- (001)-oriented SrTiO3/CaZrO3 perovskite superlattice, layers alternately 1 and 1 cation planes thick, stress-free, Pc space group: r2SCAN+rVV10 (remark: not checked against measurements) effective CN of Ca atoms 7.4, maximum displacement d_max of Ca from its ideal site 0.31 Å, avg. bond distance for Ti 1.942 Å, minimum Ti bond distance d_min 1.863 Å, effective CN of Ti atoms 5.3, maximum displacement d_max of Ti from its ideal site 0.19 Å
- Ba-site-substituted BaTiO3 in the perovskite structure (5 Ca per 8 f.u.), one quasi-random cell, stress-free, space group Pmm2: r2SCAN+rVV10 (remark: not checked against measurements) effective CN of Ca atoms 8.7, maximum displacement d_max of Ca from its ideal site 0.56 Å, avg. bond distance for Ti 1.931 Å, minimum Ti bond distance d_min 1.805 Å, effective CN of Ti atoms 5.3, maximum displacement d_max of Ti from its ideal site 0.25 Å
- monoclinic (P21/c) ZrO2 with Ca on 3.12% of the cation sites and compensating vacancies on 1.56% of the O sites, clamped to the polar phase's (111) plane at +3% biaxial strain, in its own lowest orientation, one quasi-random Zr31CaO63 cell: r2SCAN+rVV10 average effective coordination number of Ca 5.9, mean bond length of calcium atoms 2.291 Å, average effective coordination number of Zr 6.6, mean bond length of zirconium atoms 2.142 Å, average effective coordination number of O 3.4, mean bond length of oxygen atoms 2.143 Å
- polar orthorhombic (Pca21) Hf0.5Zr0.5O2 with Ca on 3.12% of the cation sites and compensating vacancies on 1.56% of the O sites, clamped to the polar phase's (111) plane at +2% biaxial strain, in its own lowest orientation, one quasi-random Zr16Hf15CaO63 cell: r2SCAN+rVV10 average effective coordination number of Ca 6.0, mean bond length of calcium atoms 2.318 Å, average effective coordination number of Hf 6.6, mean bond length of hafnium atoms 2.138 Å, average effective coordination number of Zr 6.5, mean bond length of zirconium atoms 2.151 Å
- Ca-doped monoclinic HfO2 (P21/c) with Ca on 3.12% of cation sites and charge-compensating vacancies on 1.56% of O sites, lattice-matched to the polar phase's (111) plane under +2% biaxial strain, own minimum-energy orientation, cation disorder from a single Hf31CaO63 SQS: r2SCAN+rVV10 average effective coordination number of Ca 5.9, mean bond length of calcium atoms 2.274 Å, average effective coordination number of Hf 6.6, mean bond length of hafnium atoms 2.121 Å, average effective coordination number of O 3.4, mean bond length of oxygen atoms 2.121 Å
- Ca:ZrO2, monoclinic P21/c, with Ca on 3.12% of cation sites, compensating V_O on 1.56% and uncompensated V_O on 1.56% of O sites, cell and ions relaxed to zero stress, single Zr31CaO62 SQS cell: r2SCAN+rVV10 average effective coordination number of Ca 5.9, mean bond length of calcium atoms 2.274 Å, average effective coordination number of Zr 6.5, mean bond length of zirconium atoms 2.138 Å, average effective coordination number of O 3.4, mean bond length of oxygen atoms 2.141 Å
- wurtzite Al0.75Sc0.25N co-doped with Ca (8.33% of cation sites) and Ti (8.33% of cation sites), cell and ions relaxed to zero stress, single Al28Sc12Ti4Ca4N48 SQS cell: r2SCAN+rVV10 average effective coordination number of Ca 4.1, mean bond length of calcium atoms 2.269 Å, average effective coordination number of N 3.6, mean bond length of nitrogen atoms 1.946 Å
- t-phase ZrO2 (P42/nmc) with 6.25% Ca (cation-site basis) and 3.12% compensating O vacancies (O-site basis), lattice-matched to the polar phase's (001) plane under -2% biaxial strain, own minimum-energy orientation, cation disorder from a single Zr30Ca2O62 SQS: r2SCAN+rVV10 average effective coordination number of Ca 7.2, mean bond length of calcium atoms 2.351 Å, average effective coordination number of Zr 6.7, mean bond length of zirconium atoms 2.145 Å, average effective coordination number of O 3.4, mean bond length of oxygen atoms 2.153 Å
- Ca:HfO2, monoclinic P21/c, with Ca on 3.12% of cation sites, compensating V_O on 1.56% and uncompensated V_O on 1.56% of O sites, cell and ions relaxed to zero stress, single Hf31CaO62 SQS cell: r2SCAN+rVV10 average effective coordination number of Ca 5.9, mean bond length of calcium atoms 2.265 Å, average effective coordination number of Hf 6.5, mean bond length of hafnium atoms 2.122 Å, average effective coordination number of O 3.4, mean bond length of oxygen atoms 2.125 Å
- Ca-doped monoclinic HfO2 (P21/c) with Ca on 6.25% of cation sites and charge-compensating vacancies on 3.12% of O sites, lattice-matched to the polar phase's (111) plane under +2% biaxial strain, own minimum-energy orientation, cation disorder from a single Hf30Ca2O62 SQS: r2SCAN+rVV10 average effective coordination number of Ca 5.7, mean bond length of calcium atoms 2.269 Å, average effective coordination number of Hf 6.5, mean bond length of hafnium atoms 2.118 Å, average effective coordination number of O 3.4, mean bond length of oxygen atoms 2.121 Å
- Ba-site-substituted BaTiO3 in the perovskite structure (1 Ca per 8 f.u.), space group R3m, zero stress: r2SCAN+rVV10 (remark: not checked against measurements; functionals give different space groups) effective CN of Ca atoms 10.0, maximum displacement d_max of Ca from its ideal site 0.32 Å, avg. bond distance for Ti 1.951 Å, minimum Ti bond distance d_min 1.867 Å, effective CN of Ti atoms 5.3, maximum displacement d_max of Ti from its ideal site 0.21 Å
- Hf0.5Zr0.5O2:Ca (Pca2₁, 6.25% cation-site substitution, 3.12% of O sites vacant for charge balance), (111) layer biaxially strained by -2%, one Hf15Zr15Ca2O62 quasirandom cell, no configurational averaging: r2SCAN+rVV10 average effective coordination number of Ca 6.0, mean bond length of calcium atoms 2.292 Å, average effective coordination number of Hf 6.6, mean bond length of hafnium atoms 2.111 Å, average effective coordination number of Zr 6.5, mean bond length of zirconium atoms 2.126 Å
- rutile TiO2 with 2 Ca for Ti and 2 O vacancies in 8 formula units, lowest arrangement found, stress-free, space group Ima2: r2SCAN+rVV10 (remark: not checked against measurements; the rutile cell is probably only metastable; the rutile cell is partly reconstructed) effective CN of Ca atoms 6.1, maximum displacement d_max of Ca from its ideal site 0.38 Å, maximum displacement d_max of O from its ideal site 0.50 Å
- a (111) superlattice of perovskite SrTiO3 and CaHfO3, 2 and 2 cation planes in turn, stress-free, space group R3: r2SCAN+rVV10 (remark: not checked against measurements) effective CN of Ca atoms 5.9, maximum displacement d_max of Ca from its ideal site 0.47 Å, avg. bond distance for Ti 1.953 Å, minimum Ti bond distance d_min 1.874 Å, effective CN of Ti atoms 5.6, maximum displacement d_max of Ti from its ideal site 0.15 Å